- Co3Ni13 in Amm2: DFT (r2SCAN) resistivity times mean free path along worst axis 9.62 ×10⁻¹⁶ Ω m², spin polarisation of current 76 %
- Sr$_{2}$Au$_{4}$Ge$_{3}$Sb in P$\bar{4}$m2: DFT (r2SCAN) resistivity times mean free path along worst axis 24.7 ×10⁻¹⁶ Ω m²
- Mg-Co-Ga compound Mg$_{2}$Co$_{2}$Ga in P4/mbm: DFT (r2SCAN) resistivity times mean free path along worst axis 660 ×10⁻¹⁶ Ω m²
- Mg6CuSi in Amm2: DFT (r2SCAN) resistivity times mean free path along worst axis 14.8 ×10⁻¹⁶ Ω m²